Crystal & System & Theory & Remark & Result \\
\hline
uncovered (0001) face of cobalt & surface Co atom (bonded to 9 Co, and to C of the adsorbate; 0.1 Å above the adsorbate-free surface's top heavy atom; one of 5 alike) beside the adsorbed product of the step Ru(dmbd)(CO)3 → Ru(dmbd)(CO)2* + CO* (dmbd = 2,3-dimethylbutadiene), adsorbed at an areal density of 1.19/nm² & PBEsol ΔSCF on r²SCAN+rVV10 geometries & its lab check passed, but had no case like this; its calibration, in a metal, may not carry over; the product may have lower forms; about the mean of a spin-split line & Co 2p3/2 XPS peak position on a Fermi-referenced binding-energy scale calibrated with one measured line 778.23 eV \\
isolated neutral Se–Ag atom pair & collision: head-on, energy: CM frame, electronic state: lowest found & scalar-relativistic Hartree-Fock & not checked against measurements & r_min at 1000 eV 0.647 Å; r_min at 3000 eV 0.4637 Å \\
glassy TiSi2O6 & reaction Ti-O + H2O → Ti-OH + H-O of one molecule with one Ti-O bond, local environment of one typical 1.79 Å bond: 4 O around the attacked Ti, 1 Si and 1 Ti on the leaving O, whose remaining bond makes 165° with that bond & transition-state theory on r²SCAN+rVV10 & not checked against measurements; a learned potential made the glass; other bonds change too; may be several orders of magnitude too high; the search is unsure in glasses with a metal; the attacked bond doesn't fully break; no tunnelling or back reaction & log₁₀ k (k in s⁻¹, from the reactant complex, 25 °C) -8.3 \\
the reaction SiF3CH3* → SiF2CH3* + F* on Si-terminated TaSi2(10-12) & - & optB88-vdW//rev-vdW-DF2 & the same calculation in rev-vdW-DF2 missed its lab check & activation barrier relative to the adsorbed reactant 0.87 eV; Ea,app (from the gas-phase reactant) 0.46 eV \\
aqueous species SiO2(C2H5O2)(OH)²⁻ & tetrahedral, singlet, ligand bound by 1 alcohol O, protonated at alcohol O; ligand, in any protonation state: ethylene glycol & ωB97M-V/SMD//B3LYP-D4 with no outer waters & - & partial charge on Si from IAO population analysis 1.78 e; intrinsic atomic orbital charge on the ethylene glycol ligand -0.72 e; average net charge per oxo ligand from IAO population analysis -1.24 e; hydroxide ligand IAO charge -0.56 e; partial charge on the most positive H atom from intrinsic atomic orbital analysis 0.396 e \\
O-site N dopant in amorphous InGaZnO (In/Ga/Zn = 4/2/3) & - & DD-PBE0 & a learned potential made the glass; not checked against measurements, and a related check on crystals missed & spread (1σ) of the +1/-1 defect transition level over sites 0.18 eV; standard deviation of ε(+1/-1) − E_VBM across sites 0.19 eV \\
amorphous indium-zinc oxide (1:1 In:Zn) & O atom (bonded to 3 In and 1 Zn at 1.98 to 2.28 Å), undefected host, quenched structure no. 1 & HSE06 on r²SCAN geometries & such values missed their lab check; a learned potential made the glass & nuclear quadrupole coupling constant C_Q of ¹⁷O 1.94 MHz \\
threefold-coordinated Si atom bonded to one Ge, one O and one Si near the interface of SiO2 with Si0.5Ge0.5(001) pseudomorphically strained to Si & 0.7 Å into the Si0.5Ge0.5 from interface 2, total charge 0, reaction: Si-H → bare Si + H in a nearby bond & HSE06 + transition-state theory with a kT/h prefactor & one path at one site in one model; this method missed its lab check & log10 of the ZPE-corrected forward rate constant in s⁻¹ at 125 °C -23.4; log10 of the ZPE-corrected forward rate constant in s⁻¹ at 400 °C -8.3; common logarithm of the zero-point-corrected back-reaction rate in s⁻¹ at 125 °C 3.9; common logarithm of the zero-point-corrected back-reaction rate in s⁻¹ at 400 °C 7.8 \\